{"formula": "NaLi₂AsS₄", "sg": "I-42m", "xc": "r²SCAN", "formation energy from the elements [eV/atom]": -0.96}
{"formula": "CuC2NH2Br", "sg": "P-1", "xc": "r²SCAN+rVV10", "Vzz at the Cu nucleus [×10²¹ V/m²]": -5.43, "quadrupole asymmetry parameter for copper": 0.76, "size of the Cu NMR quadrupolar coupling CQ [MHz]": 28.9, "highest nuclear quadrupole resonance frequency of copper [MHz]": 15.8, "Vzz at the N nucleus [×10²¹ V/m²]": -7.33, "quadrupole asymmetry parameter for nitrogen": 0.38}